Relaxed structures from a DFT study of these cases:
- a Si vacancy with added 3 H near the interface of HfO2 on Si(001)
- a Si vacancy near the interface of HfO2 on Si(001)

They can include metastable forms and reference structures, such as a clean host or a free molecule. Learned potentials proposed many of the starting structures, and made any amorphous part.

A periodic cell (H7Hf39O90Si103, charge +1), relaxed in r2SCAN:
239
Lattice="10.8885 0 0 0 10.8885 0 -0.3885 -0.5417 31.6355" pbc="T T T"
O 1.318 9.354 0.156
O 1.177 4.148 0.273
Si 7.632 8.386 0.378
Si 0.149 10.486 0.392
Si 5.353 10.715 0.418
Si 2.394 3.077 0.529
Si 10.857 5.194 0.64
Si 7.436 3.186 0.721
Si 5.818 4.979 0.713
Si 2.383 8.223 0.671
Si 1.224 1.319 1.664
Si 9.315 9.484 1.682
Si 6.524 1.345 1.826
Si 9.29 4.031 1.912
Si 3.962 4.113 1.911
Si 6.684 6.8 1.885
Si 3.917 9.505 1.863
Si 1.129 6.753 1.953
Si 8 -0.012 3.09
Si 10.714 2.608 3.127
Si 2.538 0.021 3.156
Si 5.268 8.13 3.211
Si 10.615 8.158 3.18
Si 5.202 2.666 3.26
Si 2.574 5.448 3.253
Si 8.038 5.476 3.28
Si 9.338 1.31 4.518
Si 1.177 4.023 4.507
Si 1.142 9.528 4.496
Si 6.651 9.525 4.504
Si 3.858 1.326 4.603
Si 6.609 4.069 4.551
Si 3.896 6.811 4.602
Si 9.371 6.812 4.631
Si 5.275 -0.03 5.889
Si 10.68 -0.033 5.898
Si 2.508 2.703 5.93
Si 7.985 2.695 5.878
Si 5.252 5.422 5.93
Si 10.746 5.409 5.902
Si 2.498 8.173 5.894
Si 7.973 8.178 5.918
Si 9.346 4.063 7.226
Si 3.887 9.515 7.232
Si 1.14 1.333 7.259
Si 6.624 1.337 7.26
Si 3.882 4.063 7.288
Si 1.186 6.781 7.284
Si 6.622 6.806 7.258
Si 9.338 9.507 7.292
Si 2.519 -0.027 8.588
Si 5.26 2.691 8.627
Si 10.681 2.716 8.604
Si 8.008 5.446 8.58
Si 10.694 8.135 8.648
Si 5.229 8.153 8.593
Si 7.971 -0.019 8.652
Si 2.538 5.427 8.662
Si 6.639 4.106 9.922
Si 3.849 1.332 9.955
Si 9.359 1.341 9.984
Si 1.136 4.051 9.988
Si 3.918 6.808 9.987
Si 9.341 6.763 10.01
Si 1.191 9.504 9.977
Si 6.597 9.478 9.984
Si 5.145 -0.064 11.335
Si 10.741 0.002 11.341
Si 2.482 2.67 11.33
Si 8.027 2.819 11.309
Si 5.305 5.449 11.309
Si 2.548 8.149 11.349
Si 10.708 5.411 11.392
Si 7.923 8.092 11.36
Si 6.746 1.236 12.36
Si 3.913 4.053 12.549
Si 9.353 9.479 12.579
Si 1.26 6.738 12.711
Si 1.19 1.321 12.793
Si 9.373 4.07 12.813
Si 6.616 6.72 12.804
Si 3.859 9.461 12.798
H 4.851 3.081 13.201
Si 7.972 0.04 13.863
Si 10.699 8.125 13.96
Si 2.696 5.363 14.094
Si 5.214 8.07 14.137
Si 2.508 -0.067 14.201
Si -0.121 2.721 14.173
Si 8.015 5.396 14.221
H 4.867 1.731 14.64
H 5.705 3.527 14.833
Si 6.671 9.561 15.173
Si 9.242 1.329 15.319
Si 9.491 6.765 15.417
Si 1.104 9.393 15.431
Si 1.339 4.071 15.51
Si 3.917 1.163 15.642
Si 3.938 6.706 15.636
Si 6.703 4.135 15.75
Si 8.118 8.321 16.458
Si 10.325 10.589 16.566
Si 0.358 5.844 16.719
Si 1.999 7.603 16.654
Si 5.548 -0.072 16.803
Si 7.684 2.275 16.83
Si 2.952 2.955 16.889
Si 5.171 5.243 17.163
O 9.173 9.482 17.199
O 6.609 1.101 17.316
O 6.984 7.625 17.346
O 4.069 4.018 17.532
O 10.6 0.418 18.017
H 8.415 2.757 18.024
O 5.047 9.83 18.015
H 2.208 8.033 18.054
O -0.01 5.392 18.219
O 2.364 2.303 18.26
O 5.691 5.797 18.606
Hf 5.983 7.989 19.078
Hf 9.243 10.228 19.32
O 7.734 8.974 19.414
Hf 1.016 1.4 19.471
O 1.684 10.292 19.542
O 3.908 7.883 19.604
Hf 3.681 9.987 19.74
O 10.588 2.835 19.784
O 8.581 6.144 19.849
O 8.094 0.894 19.884
O 4.364 1.047 19.936
O 5.999 3.025 20.034
Hf 10.119 4.855 19.981
Hf 3.979 3.157 20.261
O 10.135 8.739 20.3
O 2.508 4.545 20.494
Hf 6.847 4.952 20.493
O 5.499 9.702 20.649
O 8.524 3.773 20.683
O 10.5 0.376 20.783
Hf 6.268 0.855 20.798
O 6.537 7.133 20.796
O 2.111 1.963 21.073
O 4.834 5.05 21.102
Hf 3.343 6.605 21.16
Hf 8.408 7.856 21.191
Hf 9.22 2.001 21.398
O 0.364 5.279 21.542
Hf 0.864 9.575 21.489
O 1.531 7.644 21.59
O 2.955 10.064 21.651
O 7.639 9.909 21.889
O 7.314 1.931 22.193
O 4.082 2.856 22.273
Hf 1.667 3.809 22.294
O 9.15 6.343 22.418
O 4.42 7.661 22.353
O 6.923 4.925 22.528
O -0.21 2.825 22.562
O 5.252 0.446 22.663
Hf 3.208 0.856 22.773
O 10.186 8.735 22.843
Hf 5.714 9.094 22.774
O 3.039 5.423 22.949
Hf 0.171 6.765 23.009
O 1.08 -0.246 23.271
Hf 5.031 4.527 23.259
O 7.443 7.973 23.262
O 9.24 0.776 23.396
O 2.049 2.261 23.689
Hf 8.634 9.766 23.731
Hf 7.855 6.016 24.034
Hf 0.22 1.481 24.102
Hf 6.788 1.489 24.108
O 0.867 5.041 24.065
O 6.015 3.255 24.442
O 1.641 7.731 24.354
O 6.698 10.355 24.448
O 3.304 -0.256 24.511
O 5.742 6.004 24.522
O 9.943 6.664 24.845
O 4.98 8.597 24.765
Hf 2.625 5.995 24.962
O 3.681 4.245 25.104
O 8.56 4.426 25.219
Hf 1.663 9.575 25.285
O 5.128 1.336 25.587
O 0.264 2.865 25.55
O 8.892 9.622 25.714
O 0.733 0.401 25.806
O 8.012 1.516 25.766
Hf 10.527 4.806 25.777
O 7.662 7.049 25.857
Hf 4.792 10.277 25.91
Hf 5.685 7.26 26.11
Hf 4.395 2.994 26.421
O 3.668 6.84 26.495
O 1.42 5.662 26.556
Hf 9.42 7.774 26.584
Hf 7.803 3.295 26.845
O 0.365 8.704 26.752
O 3.064 9.488 26.801
O 5.945 4.2 26.906
O 6.243 9.205 27.058
Hf 8.022 -0.128 27.313
O 2.518 2.7 27.349
Hf 0.488 1.831 27.372
O 9.779 3.384 27.362
O 9.903 5.994 27.516
O 4.502 0.334 27.942
O 9.829 0.502 27.873
O 7.095 1.706 28.009
Hf 2.34 6.68 28.127
O 6.129 6.741 28.119
O 8.905 8.903 28.224
O 1.442 0.228 28.561
O 7.834 4.327 28.746
O 3.683 5.301 28.682
Hf -0.061 9.727 28.698
O 4.741 2.96 28.774
Hf 3.132 9.94 28.82
Hf 5.868 4.899 28.884
Hf 10.095 4.63 29.023
O 1.653 8.474 29.02
O 0.539 2.985 29.098
O 6.947 -0.432 29.199
Hf 2.515 3.634 29.156
O 1.207 5.379 29.191
Hf 6.375 8.49 29.177
Hf 5.645 1.174 29.278
O 4.394 8.453 29.251
O 7.491 7.36 30.493
O 10.198 10.256 30.517
O 4.421 -0.025 30.645
O 2.778 2.436 30.741
O 5.354 4.879 30.799
H 7.265 2.309 30.88
O 9.76 5.132 30.914
H 2.651 7 31.157
O 6.086 9.026 31.585

A periodic cell (H7Hf39O90Si103, net moment 1 μB), relaxed in r2SCAN:
239
Lattice="10.8885 0 0 0 10.8885 0 -0.3885 -0.5417 31.6355" pbc="T T T"
O 1.34 9.338 0.151
O 1.204 4.134 0.261
Si 7.648 8.365 0.368
Si 0.17 10.467 0.395
Si 5.369 10.696 0.419
Si 2.417 3.057 0.525
Si -0.006 5.174 0.645
Si 7.461 3.166 0.715
Si 5.839 4.958 0.714
Si 2.404 8.206 0.668
Si 1.25 1.299 1.665
Si 9.336 9.459 1.679
Si 6.554 1.322 1.82
Si 9.317 4.007 1.912
Si 3.987 4.088 1.911
Si 6.71 6.778 1.883
Si 3.941 9.482 1.865
Si 1.157 6.732 1.953
Si 8.027 -0.035 3.091
Si 10.741 2.586 3.132
Si 2.565 -0.001 3.16
Si 5.296 8.107 3.214
Si 10.642 8.135 3.181
Si 5.235 2.64 3.257
Si 2.602 5.427 3.255
Si 8.067 5.454 3.28
Si 9.368 1.284 4.523
Si 1.207 4 4.513
Si 6.641 4.043 4.55
Si 1.169 9.504 4.5
Si 6.681 9.501 4.509
Si 3.896 1.3 4.602
Si 3.926 6.787 4.607
Si 9.402 6.788 4.635
Si 5.306 -0.056 5.898
Si 10.713 -0.057 5.903
Si 2.55 2.679 5.926
Si 8.017 2.671 5.884
Si 5.284 5.394 5.93
Si 10.776 5.385 5.911
Si 2.53 8.151 5.902
Si 8.005 8.152 5.922
Si 9.38 4.036 7.239
Si 3.921 9.49 7.247
Si 1.187 1.312 7.253
Si 6.656 1.313 7.27
Si 3.917 4.038 7.296
Si 1.219 6.756 7.295
Si 6.65 6.775 7.257
Si 9.368 9.484 7.298
Si 2.558 -0.041 8.598
Si 5.291 2.67 8.64
Si 10.741 2.688 8.597
Si 8.031 5.417 8.588
Si 5.267 8.114 8.599
Si 8.007 -0.043 8.655
Si 2.575 5.401 8.677
Si 10.726 8.111 8.651
Si 6.681 4.069 9.947
Si 3.893 1.304 9.982
Si 9.414 1.334 9.961
Si 1.186 4.022 10.012
Si 9.369 6.736 10.011
Si 3.958 6.77 10.014
Si 1.229 9.482 9.98
Si 6.61 9.454 9.978
Si 5.226 -0.084 11.325
Si -0.116 -0.021 11.327
Si 8.088 2.744 11.274
Si 7.951 8.072 11.341
Si 2.547 2.65 11.378
Si 5.333 5.391 11.353
Si 10.738 5.39 11.396
Si 2.581 8.131 11.358
Si 6.663 1.361 12.458
Si 3.889 4.087 12.629
Si 9.35 9.487 12.57
Si 1.253 6.754 12.722
Si 1.198 1.311 12.795
Si 9.375 4.048 12.79
Si 6.633 6.722 12.799
Si 3.888 9.475 12.786
H 5.853 2.265 13.313
Si 7.979 0.034 13.802
Si 10.683 8.137 13.94
Si 2.665 5.396 14.105
Si 5.222 8.073 14.135
Si 2.511 -0.073 14.199
Si -0.122 2.718 14.172
Si 8.023 5.389 14.203
H 4.753 1.861 14.723
H 5.586 3.669 14.758
Si 6.668 9.591 15.153
Si 9.216 1.323 15.292
Si 9.476 6.779 15.406
Si 1.084 9.402 15.42
Si 1.318 4.089 15.524
Si 3.922 6.729 15.643
Si 3.852 1.182 15.689
Si 6.643 4.155 15.698
Si 8.102 8.342 16.44
Si 10.307 -0.281 16.556
Si 0.336 5.867 16.718
Si 1.977 7.622 16.655
Si 5.526 -0.061 16.783
Si 7.633 2.285 16.763
Si 2.918 2.982 16.922
Si 5.16 5.262 17.154
O 9.162 9.493 17.204
O 6.589 1.106 17.312
O 6.98 7.643 17.346
O 4.065 4.031 17.556
H 8.349 2.822 17.949
O 10.586 0.434 18.015
O 5.035 9.84 18.011
H 2.173 8.06 18.056
O -0.031 5.418 18.227
O 2.357 2.384 18.339
O 5.692 5.809 18.604
Hf 5.971 8.005 19.059
Hf 9.22 10.241 19.31
O 7.715 8.988 19.419
Hf 0.987 1.411 19.47
O 1.668 10.31 19.544
O 3.895 7.898 19.603
Hf 3.667 9.998 19.729
O 10.56 2.848 19.788
O 8.07 0.906 19.884
O 4.325 1.065 19.931
O 8.561 6.162 19.854
O 5.962 3.031 20.041
Hf 10.098 4.87 19.974
Hf 3.93 3.174 20.215
O 10.115 8.756 20.3
O 2.476 4.57 20.496
Hf 6.82 4.973 20.476
O 5.481 9.735 20.65
O 8.493 3.786 20.665
O 10.476 0.389 20.785
Hf 6.236 0.903 20.784
O 6.515 7.154 20.793
O 2.074 1.974 21.081
O 4.807 5.07 21.084
Hf 3.327 6.624 21.153
Hf 8.386 7.869 21.189
Hf 9.199 2.019 21.388
O 0.338 5.287 21.546
Hf 0.846 9.59 21.484
O 1.51 7.656 21.587
O 2.937 10.079 21.648
O 7.629 9.905 21.893
O 7.299 1.952 22.191
O 4.038 2.885 22.249
Hf 1.652 3.82 22.293
O 9.131 6.355 22.423
O 4.402 7.679 22.352
O 6.897 4.941 22.517
O -0.234 2.836 22.565
O 5.236 0.479 22.658
Hf 3.191 0.878 22.759
O 10.172 8.744 22.846
Hf 5.7 9.112 22.76
O 3.022 5.443 22.946
Hf 0.153 6.775 23.006
Hf 5.005 4.538 23.238
O 1.059 -0.238 23.273
O 7.421 7.978 23.269
O 9.214 0.786 23.405
O 2.031 2.271 23.692
Hf 8.618 9.771 23.729
Hf 7.834 6.02 24.029
Hf 0.2 1.492 24.098
Hf 6.78 1.498 24.104
O 0.854 5.052 24.067
O 5.971 3.253 24.421
O 1.629 7.744 24.352
O 6.676 10.366 24.437
O 3.294 -0.237 24.506
O 5.724 6.007 24.521
O 9.93 6.67 24.847
O 4.966 8.604 24.763
Hf 2.611 6.008 24.959
O 3.661 4.257 25.1
O 8.546 4.429 25.222
Hf 1.654 9.589 25.276
O 0.249 2.873 25.549
O 5.131 1.341 25.606
O 8.865 9.628 25.717
O 0.719 0.411 25.804
O 7.996 1.524 25.773
Hf 10.515 4.816 25.776
O 7.65 7.05 25.857
Hf 4.78 10.283 25.906
Hf 5.673 7.268 26.105
Hf 4.391 3.008 26.408
O 3.659 6.846 26.496
O 1.41 5.673 26.557
Hf 9.407 7.781 26.582
O 0.348 8.719 26.741
O 3.051 9.498 26.796
Hf 7.803 3.297 26.857
O 5.946 4.201 26.9
O 6.231 9.21 27.058
Hf 8.011 -0.124 27.321
O 2.513 2.705 27.344
Hf 0.483 1.837 27.368
O 9.779 3.393 27.367
O 9.894 6.003 27.52
O 9.821 0.509 27.874
O 4.496 0.331 27.95
O 7.097 1.71 28.026
Hf 2.341 6.682 28.13
O 6.119 6.742 28.116
O 8.896 8.91 28.225
O 1.437 0.231 28.556
O 3.682 5.298 28.683
Hf -0.067 9.732 28.692
O 4.738 2.961 28.764
O 7.831 4.333 28.75
Hf 3.125 9.94 28.82
Hf 5.864 4.9 28.883
Hf 10.098 4.636 29.027
O 1.642 8.474 29.009
O 0.539 2.986 29.098
O 6.937 -0.434 29.2
Hf 2.515 3.629 29.156
O 1.207 5.379 29.19
O 4.378 8.443 29.241
Hf 6.364 8.487 29.182
Hf 5.637 1.176 29.285
O 7.495 7.345 30.477
O 10.214 10.242 30.52
O 4.427 -0.04 30.648
O 2.792 2.418 30.728
O 5.362 4.863 30.798
H 7.285 2.294 30.87
O 9.776 5.118 30.922
H 2.667 6.989 31.146
O 6.095 9.004 31.566

A periodic cell (H7Hf39O90Si103, net moment 1 μB), relaxed in r2SCAN:
239
Lattice="10.8885 0 0 0 10.8885 0 -0.3885 -0.5417 31.6355" pbc="T T T"
O 1.324 9.332 0.153
O 1.188 4.129 0.264
Si 7.636 8.364 0.37
Si 0.159 10.467 0.395
Si 5.357 10.695 0.418
Si 2.406 3.057 0.525
Si 10.869 5.173 0.645
Si 7.445 3.164 0.721
Si 5.826 4.958 0.714
Si 2.39 8.203 0.672
Si 1.238 1.298 1.665
Si 9.323 9.459 1.678
Si 6.537 1.319 1.825
Si 9.303 4.007 1.912
Si 3.971 4.088 1.912
Si 6.695 6.778 1.884
Si 3.927 9.482 1.865
Si 1.143 6.729 1.956
Si 8.012 -0.039 3.093
Si 10.726 2.584 3.131
Si 2.55 -0.002 3.161
Si 5.281 8.106 3.214
Si 10.626 8.133 3.183
Si 5.214 2.638 3.26
Si 2.586 5.423 3.258
Si 8.05 5.452 3.281
Si 9.353 1.282 4.523
Si 1.189 3.998 4.515
Si 6.621 4.041 4.55
Si 1.153 9.504 4.5
Si 6.666 9.497 4.512
Si 3.876 1.298 4.61
Si 3.91 6.786 4.608
Si 9.383 6.786 4.638
Si 5.291 -0.06 5.9
Si 10.696 -0.059 5.905
Si 2.526 2.676 5.934
Si 7.995 2.665 5.88
Si 5.266 5.392 5.931
Si 10.756 5.381 5.912
Si 7.987 8.148 5.929
Si 2.514 8.15 5.9
Si 9.353 4.029 7.234
Si 3.908 9.482 7.248
Si 1.163 1.309 7.263
Si 6.639 1.31 7.273
Si 3.898 4.037 7.298
Si 1.2 6.758 7.29
Si 6.632 6.767 7.265
Si 9.351 9.484 7.301
Si 2.55 -0.044 8.596
Si 5.273 2.668 8.641
Si 10.694 2.677 8.601
Si 8.01 5.402 8.594
Si 5.251 8.109 8.606
Si 7.988 -0.046 8.662
Si 2.551 5.404 8.67
Si 10.709 8.11 8.651
Si 3.877 1.307 9.985
Si 9.369 1.335 9.993
Si 1.136 4.03 9.984
Si 6.657 4.06 9.962
Si 9.346 6.732 10.005
Si 3.934 6.768 10.015
Si 1.216 9.486 9.973
Si 6.593 9.454 9.986
Si 5.213 -0.08 11.335
Si -0.127 -0.026 11.326
Si 2.485 2.661 11.325
Si 8.034 2.738 11.327
Si 7.936 8.06 11.342
Si 5.307 5.392 11.352
Si 10.71 5.391 11.393
Si 2.563 8.136 11.355
Si 6.677 1.286 12.533
Si 3.827 4.076 12.608
Si 9.386 9.434 12.56
Si 1.242 6.75 12.711
Si 1.19 1.318 12.783
Si 9.363 4.045 12.801
Si 6.62 6.709 12.806
Si 3.887 9.468 12.78
H 4.556 3.134 13.476
H 5.942 1.979 13.616
Si 8.045 -0.037 13.792
Si 10.705 8.118 13.945
Si 2.639 5.417 14.09
Si 5.224 8.075 14.139
Si 2.544 -0.041 14.178
Si -0.122 2.715 14.174
Si 8.007 5.373 14.216
H 5.622 3.504 14.931
Si 6.686 9.583 15.154
Si 9.232 1.301 15.283
Si 9.479 6.769 15.406
Si 1.116 9.41 15.408
Si 1.323 4.09 15.519
Si 3.93 6.721 15.635
Si 3.818 1.148 15.753
Si 6.683 4.132 15.767
Si 8.117 8.336 16.447
Si 10.333 10.603 16.553
Si 0.343 5.867 16.719
Si 1.99 7.623 16.651
Si 5.557 -0.05 16.777
Si 7.692 2.268 16.8
Si 2.933 2.999 16.919
Si 5.174 5.267 17.166
O 9.187 9.487 17.201
O 6.622 1.102 17.329
O 7.004 7.631 17.358
O 4.074 4.044 17.567
O 10.604 0.437 18.011
H 8.456 2.741 17.98
O 5.067 9.843 18.005
H 2.186 8.06 18.052
O -0.021 5.424 18.23
O 2.375 2.414 18.348
O 5.691 5.826 18.615
Hf 5.986 8.015 19.062
Hf 9.238 10.246 19.308
O 7.733 8.994 19.419
Hf 1.002 1.42 19.464
O 1.682 10.319 19.539
O 3.907 7.91 19.602
Hf 3.682 10.01 19.717
O 10.572 2.853 19.788
O 8.084 0.908 19.889
O 4.338 1.075 19.924
O 8.57 6.167 19.855
O 5.974 3.042 20.037
Hf 10.107 4.876 19.977
Hf 3.939 3.185 20.208
O 10.131 8.762 20.299
O 2.488 4.58 20.496
Hf 6.831 4.982 20.48
O 5.494 9.747 20.645
O 8.503 3.791 20.667
O 10.492 0.396 20.782
Hf 6.246 0.914 20.781
O 6.528 7.167 20.801
O 2.086 1.981 21.078
O 4.819 5.079 21.087
Hf 3.338 6.633 21.151
Hf 8.401 7.878 21.192
Hf 9.211 2.023 21.388
O 0.349 5.293 21.547
Hf 0.862 9.596 21.48
O 1.521 7.662 21.587
O 2.951 10.088 21.639
O 7.641 9.906 21.894
O 7.31 1.958 22.191
O 4.048 2.891 22.245
Hf 1.665 3.826 22.291
O 9.141 6.359 22.423
O 4.411 7.688 22.351
O 6.908 4.944 22.52
O -0.221 2.842 22.563
O 5.247 0.487 22.654
Hf 3.203 0.883 22.754
O 10.181 8.748 22.844
Hf 5.713 9.117 22.756
O 3.032 5.45 22.946
Hf 0.164 6.78 23.006
Hf 5.013 4.543 23.237
O 1.072 -0.233 23.269
O 7.433 7.983 23.274
O 9.226 0.791 23.403
O 2.044 2.276 23.691
Hf 8.629 9.777 23.731
Hf 7.844 6.025 24.03
Hf 0.213 1.497 24.095
Hf 6.787 1.502 24.102
O 0.864 5.057 24.068
O 5.977 3.256 24.421
O 1.637 7.748 24.352
O 6.685 10.371 24.435
O 3.304 -0.235 24.501
O 5.733 6.01 24.521
O 9.939 6.674 24.847
O 4.977 8.608 24.762
Hf 2.619 6.013 24.96
O 3.668 4.261 25.099
O 8.554 4.432 25.223
Hf 1.662 9.594 25.274
O 0.257 2.877 25.548
O 5.138 1.343 25.604
O 8.87 9.63 25.718
O 0.727 0.415 25.801
O 8.002 1.526 25.773
Hf 10.524 4.82 25.776
O 7.659 7.051 25.86
Hf 4.787 10.286 25.904
Hf 5.681 7.271 26.103
Hf 4.397 3.01 26.406
O 3.667 6.851 26.496
O 1.418 5.678 26.558
Hf 9.415 7.784 26.583
O 0.354 8.724 26.739
O 3.057 9.503 26.793
Hf 7.809 3.299 26.856
O 5.952 4.201 26.902
O 6.237 9.211 27.059
Hf 8.017 -0.124 27.322
O 2.52 2.707 27.343
Hf 0.489 1.84 27.366
O 9.785 3.395 27.366
O 9.902 6.006 27.52
O 4.503 0.331 27.949
O 9.827 0.512 27.872
O 7.103 1.71 28.028
Hf 2.351 6.686 28.131
O 6.124 6.742 28.116
O 8.904 8.912 28.226
O 1.443 0.235 28.556
O 3.689 5.299 28.68
Hf -0.061 9.735 28.692
O 4.743 2.961 28.767
O 7.837 4.333 28.75
Hf 3.129 9.945 28.819
Hf 5.87 4.901 28.884
Hf 10.106 4.639 29.026
O 1.646 8.478 29.01
O 0.546 2.989 29.096
O 6.94 -0.435 29.202
Hf 2.522 3.631 29.154
O 1.215 5.382 29.192
O 4.375 8.438 29.236
Hf 6.361 8.487 29.181
Hf 5.643 1.176 29.285
O 7.486 7.344 30.479
O 10.211 10.247 30.519
O 4.421 -0.042 30.643
O 2.787 2.422 30.731
O 5.358 4.862 30.798
H 7.267 2.288 30.875
O 9.771 5.121 30.919
H 2.655 6.984 31.152
O 6.084 9.002 31.568

A periodic cell (H7Hf39O90Si103, net moment 1 μB), relaxed in r2SCAN:
239
Lattice="10.8885 0 0 0 10.8885 0 -0.3885 -0.5417 31.6355" pbc="T T T"
O 1.346 9.352 0.15
O 1.206 4.146 0.263
Si 7.65 8.375 0.371
Si 0.171 10.476 0.394
Si 5.372 10.706 0.422
Si 2.418 3.067 0.529
Si -0.006 5.184 0.644
Si 7.463 3.177 0.716
Si 5.841 4.968 0.714
Si 2.407 8.217 0.67
Si 1.249 1.309 1.666
Si 9.339 9.47 1.68
Si 6.557 1.333 1.823
Si 9.318 4.018 1.914
Si 3.989 4.099 1.912
Si 6.711 6.788 1.884
Si 3.942 9.494 1.868
Si 1.157 6.744 1.952
Si 8.031 -0.024 3.092
Si 10.742 2.597 3.132
Si 2.567 0.011 3.161
Si 5.298 8.119 3.215
Si 10.645 8.147 3.183
Si 5.239 2.654 3.26
Si 2.603 5.44 3.255
Si 8.068 5.465 3.281
Si 9.372 1.296 4.525
Si 1.209 4.013 4.512
Si 1.172 9.517 4.503
Si 6.684 9.513 4.509
Si 3.898 1.314 4.603
Si 6.643 4.057 4.555
Si 3.927 6.8 4.608
Si 9.402 6.799 4.635
Si 5.311 -0.041 5.896
Si 10.717 -0.043 5.907
Si 2.552 2.694 5.926
Si 8.021 2.682 5.886
Si 5.285 5.409 5.933
Si 10.777 5.397 5.909
Si 2.534 8.166 5.904
Si 8.007 8.165 5.924
Si 9.386 4.046 7.241
Si 3.927 9.506 7.247
Si 1.195 1.327 7.256
Si 6.659 1.326 7.272
Si 3.918 4.052 7.298
Si 1.218 6.771 7.291
Si 6.652 6.789 7.262
Si 9.369 9.497 7.299
Si 2.57 -0.024 8.601
Si 5.293 2.683 8.639
Si 10.748 2.7 8.602
Si 8.031 5.423 8.587
Si 5.274 8.139 8.603
Si 10.727 8.125 8.65
Si 8.009 -0.031 8.657
Si 2.572 5.419 8.672
Si 3.9 1.324 9.992
Si 9.417 1.347 9.963
Si 1.188 4.04 10.015
Si 6.678 4.08 9.951
Si 9.364 6.747 10.004
Si 3.952 6.799 10
Si 1.232 9.502 9.972
Si 6.612 9.479 9.993
Si -0.108 -0.009 11.325
Si 8.088 2.752 11.275
Si 5.326 5.428 11.327
Si 7.956 8.08 11.341
Si 5.231 -0.054 11.351
Si 2.546 2.673 11.377
Si 10.73 5.406 11.393
Si 2.579 8.154 11.353
Si 6.727 1.335 12.492
Si 3.884 4.139 12.638
Si 9.387 9.464 12.562
Si 1.242 6.78 12.71
Si 1.208 1.323 12.795
Si 9.378 4.049 12.786
Si 6.628 6.729 12.793
Si 3.893 9.486 12.789
H 6.067 2.181 13.507
H 4.724 3.376 13.582
Si 8.033 -0.013 13.793
Si 10.694 8.134 13.946
Si 2.626 5.443 14.089
Si 5.223 8.077 14.136
Si 2.53 -0.054 14.201
Si -0.12 2.719 14.171
Si 7.995 5.362 14.19
H 4.831 1.905 14.833
Si 6.677 9.589 15.149
Si 9.231 1.307 15.285
Si 9.466 6.764 15.394
Si 1.1 9.407 15.421
Si 1.319 4.094 15.513
Si 3.919 6.728 15.637
Si 3.872 1.185 15.715
Si 6.723 4.153 15.77
Si 8.104 8.332 16.435
Si 10.315 10.597 16.559
Si 0.327 5.862 16.714
Si 1.975 7.618 16.66
Si 5.535 -0.074 16.791
Si 7.663 2.254 16.779
Si 2.908 2.977 16.924
Si 5.144 5.242 17.136
O 9.169 9.48 17.2
O 6.605 1.084 17.321
O 6.984 7.63 17.341
O 4.049 4.026 17.565
O 10.584 0.422 18.021
H 8.395 2.729 17.979
O 5.041 9.819 18.012
H 2.16 8.054 18.063
O -0.037 5.411 18.223
O 2.335 2.385 18.338
O 5.679 5.798 18.585
Hf 5.968 7.991 19.047
Hf 9.216 10.23 19.311
O 7.71 8.978 19.415
Hf 0.982 1.401 19.474
O 1.666 10.3 19.547
O 3.893 7.889 19.602
Hf 3.666 9.989 19.73
O 10.556 2.839 19.793
O 8.067 0.893 19.891
O 4.32 1.058 19.922
O 8.556 6.152 19.853
O 5.957 3.022 20.038
Hf 10.094 4.861 19.971
Hf 3.924 3.169 20.214
O 10.108 8.747 20.305
O 2.47 4.564 20.496
Hf 6.815 4.963 20.47
O 8.488 3.777 20.663
O 5.477 9.731 20.652
O 10.473 0.38 20.788
Hf 6.23 0.899 20.782
O 6.507 7.142 20.784
O 2.072 1.968 21.082
O 4.803 5.062 21.079
Hf 3.325 6.617 21.151
Hf 8.375 7.86 21.186
Hf 9.194 2.011 21.389
O 0.33 5.281 21.545
Hf 0.844 9.583 21.486
O 1.507 7.649 21.587
O 2.936 10.072 21.649
O 7.625 9.896 21.893
O 7.294 1.946 22.19
O 4.037 2.878 22.248
Hf 1.646 3.815 22.292
O 9.126 6.352 22.423
O 4.4 7.672 22.351
O 6.893 4.937 22.513
O -0.238 2.83 22.566
O 5.232 0.476 22.657
Hf 3.187 0.873 22.759
Hf 5.694 9.109 22.76
O 3.019 5.436 22.945
O 10.173 8.74 22.853
Hf 0.149 6.77 23.005
Hf 5.002 4.531 23.236
O 1.059 -0.241 23.273
O 7.414 7.971 23.266
O 9.21 0.779 23.404
O 2.027 2.267 23.692
Hf 8.615 9.764 23.727
Hf 7.829 6.015 24.028
Hf 0.197 1.486 24.098
Hf 6.777 1.493 24.102
O 0.851 5.048 24.066
O 5.97 3.249 24.419
O 1.627 7.738 24.352
O 6.672 10.361 24.437
O 3.292 -0.242 24.506
O 5.72 6.001 24.52
O 9.927 6.665 24.846
O 4.961 8.599 24.764
Hf 2.609 6.003 24.957
O 3.658 4.251 25.099
O 8.543 4.424 25.22
Hf 1.651 9.585 25.275
O 0.246 2.868 25.549
O 5.128 1.338 25.604
O 8.862 9.623 25.715
O 0.718 0.407 25.804
O 7.994 1.521 25.771
Hf 10.511 4.812 25.775
O 7.647 7.046 25.856
Hf 4.778 10.28 25.906
Hf 5.67 7.263 26.104
Hf 4.387 3.003 26.409
O 3.656 6.841 26.495
O 1.406 5.668 26.555
Hf 9.404 7.778 26.581
O 0.346 8.713 26.74
O 3.05 9.494 26.796
Hf 7.799 3.295 26.855
O 5.942 4.199 26.898
O 6.229 9.207 27.057
Hf 8.009 -0.126 27.318
O 2.51 2.702 27.345
Hf 0.481 1.834 27.368
O 9.774 3.389 27.366
O 9.891 5.999 27.518
O 4.493 0.33 27.949
O 9.818 0.505 27.872
O 7.094 1.709 28.024
Hf 2.334 6.678 28.127
O 6.115 6.742 28.117
O 8.894 8.906 28.224
O 1.434 0.229 28.556
O 7.827 4.332 28.748
O 3.677 5.298 28.684
Hf -0.069 9.729 28.692
O 4.735 2.96 28.764
Hf 3.123 9.937 28.818
Hf 5.859 4.899 28.882
Hf 10.092 4.633 29.026
O 1.641 8.47 29.008
O 0.534 2.983 29.098
O 6.936 -0.434 29.197
Hf 2.51 3.628 29.156
O 1.201 5.377 29.189
O 4.381 8.449 29.249
Hf 6.366 8.487 29.182
Hf 5.634 1.175 29.284
O 7.497 7.353 30.48
O 10.212 10.244 30.519
O 4.43 -0.031 30.651
O 2.79 2.423 30.731
O 5.363 4.87 30.797
H 7.286 2.302 30.871
O 9.774 5.122 30.92
H 2.671 6.998 31.15
O 6.098 9.013 31.571
